HfZrO<sub>4</sub> (I4<sub>1</sub>/a) / TM / energy relative to the composition-weighted average of HfO<sub>2</sub> and ZrO<sub>2</sub> in their P42/nmc forms 0.960 meV/atom
Hf<sub>3</sub>ZrO<sub>8</sub> (I-42m) / sX-LDA (remark: doubtful: it includes the strain energy of another functional's geometry) / energy relative to the composition-weighted average of HfO<sub>2</sub> and ZrO<sub>2</sub> in their P42/nmc forms 0.913 meV/atom
HfZr<sub>3</sub>O<sub>8</sub> (I-42m) / MS0 / energy relative to the composition-weighted average of HfO<sub>2</sub> and ZrO<sub>2</sub> in their P42/nmc forms 0.766 meV/atom